DFT results

Crystal & Space group & System & experiment & Theory & Remark & Result \\
\hline
hexagonal Fe₆AlGe (iron aluminum germanide) & P-6m2, No. 187 & NM calculation & - & PBEsol+SOC & - & N(E) within ~0.2 eV of EF 2.410 states/eV per atom; relative energy vs. the run started from ferromagnetic order 227.0 meV per Fe atom \\
hexagonal YPdSi (yttrium palladium silicide) & P6₃/mmc, No. 194 & - & - & DFT-LDA & - & N(E) within ~0.2 eV of EF 0.599 states/eV per atom \\
monoclinic Ta-Cr compound Ta₅Cr₂ & C2/m, No. 12 & - & - & DFT (PBEsol) & - & N(E) within ~0.2 eV of EF 0.975 states/eV per atom; G_Hill 64.02 GPa; Young's modulus E in the Hill approximation 175.1 GPa; Poisson's ratio νH in the Hill approximation 0.367; longitudinal wave speed cL in a polycrystal 4.496 km/s; polycrystalline shear wave velocity 2.058 km/s \\
MgLa2FeSe6 & R-3 & - & - & DFT (PBEsol) & - & N(E) within ~0.2 eV of EF 0.687 states/eV per atom; spin polarization P close to the Fermi level -63.48 %; largest local spin magnetic moment μ_spin 1.333 μB \\
CoFe & Cmme & - & CoFe (ordered CsCl type, Pm-3m): ordered moment = 3.05 μB (for Fe, approximate) & WC & - & N(E) within ~0.2 eV of EF 1.137 states/eV per atom; average vF 2.757 10⁵ m/s; spin polarization P close to the Fermi level -53.26 %; largest local spin magnetic moment μ_spin 2.422 μB \\
hexagonal CaAgSb (calcium silver antimonide) & P-6m2, No. 187 & - & - & DFT (r2SCAN) & - & N(E) within ~0.2 eV of EF 0.143 states/eV per atom \\
orthorhombic Sc₅AsTe₄ & Immm, No. 71 & - & - & DFT (r2SCAN) & - & N(E) within ~0.2 eV of EF 0.706 states/eV per atom \\
tetragonal MgMnZn₂N (magnesium manganese zinc nitride) & P4/mmm, No. 123 & in the unit cell of MgMnNi₂N & - & LAK & - & N(E) within ~0.2 eV of EF 0.352 states/eV per atom; spin polarization P close to the Fermi level -41.51 %; largest local spin magnetic moment μ_spin 3.260 μB \\
hexagonal Nb-Ni compound Nb₃Ni₂ & P6₃/mmc, No. 194 & shear strain of +3.38% between the [11-20] and [0001] directions & - & DFT (PBEsol) & - & N(E) within ~0.2 eV of EF 1.266 states/eV per atom; E(ε) − E(0) 4.254 meV atom⁻¹; shearing stress 2.447 GPa \\
tetragonal Ta-V compound TaV₇ & I4/mmm, No. 139 & shear strain of +3% between the [001] and [100] directions & - & r2SCAN+SOC & - & N(E) within ~0.2 eV of EF 1.665 states/eV per atom \\
tetragonal Nb-Ru-Ti compound Nb₃Ru₄Ti & I4/mmm, No. 139 & - & - & WC & - & N(E) within ~0.2 eV of EF 0.939 states/eV per atom \\
Al4N2PAs & R3m & - & - & hybrid DFT (HSE06) & - & N(E) within ~0.2 eV of EF 0.055 states/eV per atom \\
monoclinic FeV₂S₆ (iron vanadium sulfide) & C2/m, No. 12 & uniaxial strain ε = -1% along [010] & - & optB88-vdW & - & N(E) within ~0.2 eV of EF 0.407 states/eV per atom \\
AgSe & I4/m & - & - & SCAN & - & N(E) within ~0.2 eV of EF 0.327 states/eV per atom \\
Zr2CoGe2 & C2/m & at 15 GPa & - & DFT (PBEsol) & - & N(E) within ~0.2 eV of EF 0.544 states/eV per atom \\
NbMoS₄ (niobium molybdenum sulfide) & - & two-dimensional (2D) nanosheet, isotropic in-plane strain of +1% & - & DFT-LDA & - & N(E) within ~0.2 eV of EF 0.489 states/eV per atom \\
orthorhombic Sr-Pd-Al compound Sr₂Pd₂Al & Fdd2, No. 43 & +1% biaxial strain parallel to (001) & - & DFT-LDA & - & N(E) within ~0.2 eV of EF 0.550 states/eV per atom \\
CaFe2C2 & I4/mmm & at 2 GPa & - & MS0 & - & N(E) within ~0.2 eV of EF 0.506 states/eV per atom \\
rhombohedral HfTi₃CrC₅ (hafnium titanium chromium carbide) & R3m, No. 160 & (0001) in-plane biaxial strain of -2.25%, no out-of-plane cell relaxation & - & DFT-LDA & - & N(E) within ~0.2 eV of EF 0.281 states/eV per atom \\
AmOBr & - & two-dimensional (2D) nanosheet, isotropic in-plane strain of +1.5% & - & TM & doubtful & N(E) within ~0.2 eV of EF 1.371 states/eV per atom; spin polarization P close to the Fermi level 100 % \\
orthorhombic Pd-Cu-Au compound Pd₃Cu₃Au₂ & Cmmm, No. 65 & (001) in-plane biaxial strain of +2%, no out-of-plane cell relaxation & - & DFT (PBEsol) & - & N(E) within ~0.2 eV of EF 0.470 states/eV per atom; E(ε) − E(0) 12.36 meV atom⁻¹; avg. in-plane stress (+ = tension) 6.857 GPa \\
trigonal ScNb₃C₂P₂ & P3m1, No. 156 & uniaxial strain ε = +0.5% along [1-100] & - & hybrid DFT (HSE06) & - & N(E) within ~0.2 eV of EF 0.192 states/eV per atom; E(ε) − E(0) 0.275 meV atom⁻¹; uniaxial stress σ (positive in tension) 1.373 GPa \\
W5V2 & I4/mmm & - & - & MS-B86bl & - & N(E) within ~0.2 eV of EF 0.506 states/eV per atom \\
Fe5Al3 & Cmmm & +1.5% uniaxial strain along [001] & - & DFT (r2SCAN) & doubtful: it relaxed to a cell whose proportions differ from the given one's by over 8% & N(E) within ~0.2 eV of EF 0.630 states/eV per atom; spin polarization P close to the Fermi level -40.78 %; largest local spin magnetic moment μ_spin 2.780 μB; E(ε) − E(0) 1.687 meV atom⁻¹; uniaxial stress σ (positive in tension) 3.563 GPa \\